Computed values

When a (100)-oriented surface of cubic SrGeO₃ (outermost layer SrO, subsurface GeO₂, from the bulk band edges) is calculated with r2SCAN meta-GGA, the E_vac − E_CBM is 2.57 eV.

We ran HSE06 hybrid DFT on the (010) surface of γ-SeO2 (Pmc21) (ending in O over SeO (out of SeO3), 2 O (out of SeO3), Se, O, Se, 2 O and SeO, from the bulk band edges) and found that its E_vac − E_CBM is 4.32 eV.

When a (21-30)-oriented surface of VS (P6₃/mmc) (outermost layer S, subsurface 2 V, S and S, from the bulk band edges) is calculated with r2SCAN meta-GGA, the E_vac − E_CBM is 3.52 eV.

When a (010)-oriented surface of La₃ONSe₂ (C2/m) (outermost layer La₃ONSe₂, subsurface La₃ONSe₂, from the bulk band edges) is calculated with HSE06 hybrid DFT, the E_vac − E_CBM is 1.99 eV.

When a (0001)-oriented surface of WSeS (P-3m1) (outermost layer S, subsurface W, S and Se, from the bulk band edges) is calculated with r2SCAN+rVV10, the E_vac − E_CBM is 4.36 eV.

When a (102)-oriented surface of BiCuOSe (P4/nmm) (outermost layer CuO, subsurface Se, from the bulk band edges) is calculated with HSE06 hybrid DFT, the E_vac − E_CBM is 3.82 eV.

When a (101)-oriented surface of chalcopyrite AgGaSe₂ (I-42d) (outermost layer Se, subsurface Ga, from the bulk band edges) is calculated with HSE06 hybrid DFT, the E_vac − E_CBM is 4.68 eV.

When the (0001) surface of La3ZnAlS7 (P63) (ending in Al over 3 S (out of 4 S) and Zn, from the bulk band edges) is calculated with r2SCAN meta-GGA, the E_vac − E_CBM is 3.57 eV.

When a (102)-oriented surface of BaLa₂ZnS₅ (I4/mcm) (outermost layer La, subsurface S, from the bulk band edges) is calculated with HSE06 hybrid DFT, the E_vac − E_CBM is 3.10 eV.

When a (010)-oriented surface of Sr₂Fe₃O₃Se₂ (Pbam) (outermost layer Se, subsurface Sr, from the bulk band edges) is calculated with r2SCAN meta-GGA, the E_vac − E_CBM is 2.37 eV.

When a (010)-oriented surface of KLiYF₅ (P2₁/c) (outermost layer Li, subsurface F, F, K, F, F and F, from the bulk band edges) is calculated with r2SCAN meta-GGA, the E_vac − E_CBM is -0.35 eV.

We ran r2SCAN meta-GGA on a (100)-oriented surface of half-Heusler TiRhSb (outermost layer Rh, subsurface TiSb, from the bulk band edges) and found that its E_vac − E_CBM is 3.50 eV.

When a (110)-oriented surface of In₂Ti₂O₇ (C2/m) (outermost layer O, subsurface O and In, from the bulk band edges) is calculated with HSE06 hybrid DFT, the E_vac − E_CBM is 3.61 eV.

When a (130)-oriented surface of BaZrGeO₅ (C2/c) (outermost layer 2 O, subsurface O, from the bulk band edges) is calculated with r2SCAN meta-GGA, the E_vac − E_CBM is 2.48 eV.

When the (11-20) surface of delafossite AgScO2 (R-3m) (ending in AgScO2 over AgScO2, from the bulk band edges) is calculated with HSE06 hybrid DFT, the E_vac − E_CBM is 2.00 eV.

When a (100)-oriented surface of Sr₂Ca₃Sb₄ (P2₁/c) (outermost layer Sb, subsurface Sr, from the bulk band edges) is calculated with HSE06 hybrid DFT, the E_vac − E_CBM is 4.18 eV.

When a (001)-oriented surface of BiCuW₂O₈ (P-1) (outermost layer a half layer of Bi, subsurface O, from the bulk band edges) is calculated with HSE06 hybrid DFT, the E_vac − E_CBM is 2.89 eV.

When the (010) surface of C2H7FeO8P (P21/c) (ending in H over O, from the bulk band edges) is calculated with r2SCAN+U+rVV10, the E_vac − E_CBM is 1.63 eV.

When a (001)-oriented surface of Sc₂WO₆ (P4₂/mnm) (outermost layer Sc, subsurface 2 O, from the bulk band edges) is calculated with r2SCAN meta-GGA, the E_vac − E_CBM is 1.84 eV.

When a (010)-oriented surface of orthorhombic CaTiO₃ (outermost layer CaO, subsurface O, from the bulk band edges) is calculated with r2SCAN meta-GGA, the E_vac − E_CBM is 1.60 eV.

We ran r2SCAN+rVV10 on a (101)-oriented surface of Cs₂PdI₂Br₄ (I4/mmm) (outermost layer a half layer of I, subsurface Cs, from the bulk band edges) and found that its E_vac − E_CBM is 5.04 eV.

When a (110)-oriented surface of B₂CS (I-42d) (outermost layer B, subsurface CS, from the bulk band edges) is calculated with r2SCAN meta-GGA, the E_vac − E_CBM is 3.71 eV.

We ran HSE06 hybrid DFT on the (110) surface of Y3TaO7 (C2221) (ending in O over O, O and O, from the bulk band edges) and found that its E_vac − E_CBM is 2.65 eV.

When the (111) surface of Ba2Pt3O8 (C2/m) (ending in O over PtO, from the bulk band edges) is calculated with HSE06 hybrid DFT, the E_vac − E_CBM is 2.70 eV.